Computed values

r²SCAN+rVV10 run on SnCdSBr2 (Cmcm) finished: heat of formation = -0.84 eV per atom
r²SCAN+rVV10 run on Zr2Te4O11Br2 (P-1) finished: heat of formation = -1.91 eV per atom
r²SCAN+rVV10 run on Sn4CaLi4Te7 (P21/m) finished: heat of formation = -0.79 eV per atom
r2SCAN run on BaBi4Sb3 (Pm-3m) finished: heat of formation = -0.08 eV per atom
r2SCAN run on SnLiN (R-3m) finished: heat of formation = -0.21 eV per atom
r²SCAN+rVV10 run on Ba2TiS4 (Pnma) finished: heat of formation = -2.14 eV per atom
r2SCAN run on AuPd2Y (P4/mmm) finished: heat of formation = -0.87 eV per atom
r2SCAN run on BeRh2Ru (P4/mmm) finished: heat of formation = -0.28 eV per atom
r²SCAN+rVV10 run on SnIF (Pnma) finished: heat of formation = -1.48 eV per atom
r²SCAN+rVV10 run on Hf3Hg2B4 (P-3m1) finished: heat of formation = -0.76 eV per atom
r²SCAN+U run on Li2CuCoO4 (Imma), no spin finished: heat of formation = -1.45 eV per atom
rev-vdW-DF2 run on Bi2Sn2K5H3 (P3m1) finished: heat of formation = -0.26 eV per atom
PBEsol run on InCdLiS2 (P3m1) finished: heat of formation = -0.75 eV per atom
r2SCAN run on TaCeN3 (R3c) finished: heat of formation = -1.52 eV per atom
r²SCAN+rVV10 run on LiSi6S (C2/m) finished: heat of formation = -0.31 eV per atom
r2SCAN run on K2S2O7 (C2) finished: heat of formation = -1.76 eV per atom; vs measured: K2S2O7 (monoclinic, C2/c): formation enthalpy -1984.5 kJ/mol, or -1.8698 eV/atom (298 K)
r2SCAN run on Mo3Ti2S10 (P3m1) finished: heat of formation = -1.16 eV per atom
r2SCAN run on VCuLi2S4 (P-42m) finished: heat of formation = -1.08 eV per atom
r²SCAN+rVV10 run on MgSnSb2 (P-4m2) finished: heat of formation = -0.17 eV per atom
r2SCAN run on Tc2BH (P63/mmc) finished: heat of formation = -0.25 eV per atom
r2SCAN run on ordered K0.5Na0.5SnBr3 (R3) finished: heat of formation = -1.24 eV per atom
r²SCAN+rVV10 run on WVNaO6 (R3) finished: heat of formation = -2.39 eV per atom
r2SCAN run on RaNa2 (Fd-3m) finished: heat of formation = -0.01 eV per atom
r2SCAN run on ZrScN2 (R-3m) finished: heat of formation = -2.10 eV per atom
r²SCAN+rVV10 run on GaGeTe (R-3m) finished: heat of formation = -0.28 eV per atom
r²SCAN+D4 run on WO2Cl2 (Fmm2) finished: heat of formation = -1.81 eV per atom; vs measured: WO2Cl2 (phase not stated): formation enthalpy -791 kJ/mol (single crystal)
r2SCAN run on ZnN2O6 (Pa-3) finished: heat of formation = -0.58 eV per atom; vs measured: formation enthalpy -115.1 kcal/mol
BEEF-vdW run on Mo2Ti (I4/mmm) finished: heat of formation = -0.15 eV per atom
r²SCAN+rVV10 run on SnGa4TeSe3 (Pa-3) finished: heat of formation = -0.48 eV per atom
r2SCAN run on GaZn4Cu5 (P4/mmm) finished: heat of formation = -0.09 eV per atom
r²SCAN+rVV10 run on Cs12Sn2Sb6O (P-3m1) finished: heat of formation = -0.72 eV per atom
PBE run on Fe3Pd2Zn (P-3m1) finished: heat of formation = -0.08 eV per atom